{"formula": "methylated a-SiO₂ representing SiOCH, with surface densities of 2.8 nm⁻² for Si-CH₃ and 1.4 nm⁻² for OH", "case": "reaction O-H* + Si(OH)(OtBu)3 → O-Si(OH)(OtBu)2* + tBuOH (Si(OH)(OtBu)3 = tris(tert-butoxy)(hydroxy)silane), surface cell area 1.45 nm²", "xc": "r2SCAN+rVV10", "remark": "one patch of a glass that a learned potential made; the slab may have a lower form", "final-state (FS) bond length of the new Si–O bond [Å]": 1.64}